DFT results

zinc-blende gallium monophosphide (No. 216), Be incorporated on the Ga sublattice, charge -1, atom: P with 1 Be at 2.21 Å and 3 Ga at 2.35 Å, 2.2 Å from the defect
functional: r2SCAN ΔSCF
remark: such values missed their lab check, which had only other elements; one k-point can split like atoms by about 0.3 eV
P 2p BE shift vs. pristine crystal: -0.56 eV
initial-state contribution to the P 2p core-level shift relative to the perfect crystal: -0.61 eV
final-state relaxation contribution to the P 2p BE shift from the perfect-lattice value: 0.05 eV

zircon (ZrSiO₄), complex formed by H at an interstitial site and P incorporated on the Si sublattice, charge -2, atom: P with 1 H at 1.38 Å, 3 O at 1.66 to 1.81 Å and 1 Si at 2.48 Å, part of the defect
functional: r2SCAN ΔSCF
remark: such values missed their lab check, which had only other elements
P 2p binding energy minus that of phosphorus substituting for silicon in charge state +1: -4.21 eV
initial-state P 2p binding-energy shift with respect to the P_Si defect with charge +1: -3.53 eV
final-state relaxation contribution to the P 2p BE shift (reference: P on the Si sublattice at charge +1): -0.68 eV

2H-tungsten(IV) selenide, complex formed by P incorporated on the Se sublattice and Mo incorporated on the W sublattice, 2H polytype, at the measured lattice, charge -1, atom: P with 2 W at 2.43 Å and 1 Mo at 2.44 Å, part of the defect
functional: PBEsol ΔSCF on r2SCAN geometries
remark: such values missed their lab check, which had only other elements
P 2p binding energy minus that of phosphorus substituting for selenium in charge state -1: 0.01 eV

hafnium(IV) silicate (No. 141), complex formed by H at an interstitial site and P incorporated on the Si sublattice, charge -2, atom: P with 3 O at 1.57 to 1.60 Å and 1 Si at 2.30 Å, part of the defect
functional: r2SCAN ΔSCF
remark: such values missed their lab check, which had only other elements
P 2p binding energy minus that of phosphorus substituting for silicon in charge state +1: -3.05 eV
initial-state P 2p binding-energy shift with respect to the P_Si defect with charge +1: -2.70 eV
final-state relaxation contribution to the P 2p BE shift (reference: P on the Si sublattice at charge +1): -0.35 eV

zinc-blende indium monophosphide (No. 216), native P interstitial, charge +3, atom: P with 4 P at 2.36 to 2.38 Å, part of the defect
functional: HSE06 ΔSCF on r2SCAN geometries
remark: such values missed their lab check, which had only other elements; one k-point can split like atoms by about 0.3 eV; less sure, as charge may have moved towards the hole
P 2p BE shift vs. pristine crystal: 3.29 eV